Computed values

Task: estimate the r²SCAN result for Fr₂Cu₃ZrF₁₂ (R3̄m).
Answer: nearest-neighbour Cu–F distance 1.90 Å, nearest-neighbour Zr–F distance 2.02 Å and nearest-neighbour Fr–F distance 3.19 Å

Q: What does r²SCAN give for BaAuAl₆ (P4/mmm)?
A: The nearest-neighbour Au–Al distance is 2.65 Å, the closest Al–Al contact distance is 2.66 Å and the nearest-neighbour Ba–Al distance is 3.42 Å.

Q: What does r²SCAN give for Nb₈O₃(PO₄)(P₂O₇)₇ (P1)?
A: The nearest-neighbour P–O distance is 1.45 Å and the nearest-neighbour Nb–O distance is 1.69 Å.

Q: What does r²SCAN give for La₃Sc₂Zn₃ (Immm)?
A: The nearest-neighbour Sc–Zn distance is 2.81 Å and the nearest-neighbour La–Zn distance is 3.19 Å.

Q: What does r²SCAN give for Y₂Rh₅GeB₂ (P4/mbm)?
A: The nearest-neighbour Rh–B distance is 2.26 Å, the nearest-neighbour Rh–Ge distance is 2.68 Å and the nearest-neighbour Y–B distance is 2.68 Å.

Task: estimate the r²SCAN result for Ca2CuZn6 (P-3m1).
Answer: nearest-neighbour Cu–Zn distance 2.58 Å, closest Zn–Zn contact distance 2.58 Å and nearest-neighbour Ca–Zn distance 3.03 Å

Q: What does r2SCAN+rVV10 give for La₄PdPTe₂ (P2/m)?
A: The nearest-neighbour La–P distance is 2.99 Å, the nearest-neighbour La–Pd distance is 3.02 Å and the nearest-neighbour La–Te distance is 3.23 Å.

Q: What does r²SCAN give for KTl₃(SeO₃)₂ (C2/m)?
A: The nearest-neighbour Se–O distance is 1.69 Å, the nearest-neighbour K–O distance is 2.64 Å and the nearest-neighbour Tl–O distance is 2.64 Å.

Task: estimate the r2SCAN+rVV10 result for NdYBr₃ (C2/m).
Answer: nearest-neighbour Y–Br distance 2.90 Å and nearest-neighbour Nd–Br distance 2.92 Å

Q: What does r2SCAN+rVV10 give for CdICl₂ (P1̄)?
A: The nearest-neighbour Cd–Cl distance is 2.58 Å and the closest I–I contact distance is 2.69 Å.

Q: What does r²SCAN give for AgAl₆ (R3̄m)?
A: The closest Al–Al contact distance is 2.80 Å and the nearest-neighbour Ag–Al distance is 2.81 Å.

Q: What does r²SCAN give for ErRuGa₃ (Pm3̄m)?
A: The nearest-neighbour Ru–Ga distance is 2.64 Å, the closest Ga–Ga contact distance is 2.68 Å and the nearest-neighbour Er–Ga distance is 2.92 Å.